| Formula | Symmetry | Theory | Volume [Å³/atom] |
|---|---|---|---|
| Sc5SiTe5 | C2/m | PBEsol | 25.3 |
| Pr₂Rh₃Ge | R-3m | r2SCAN | 18.8 |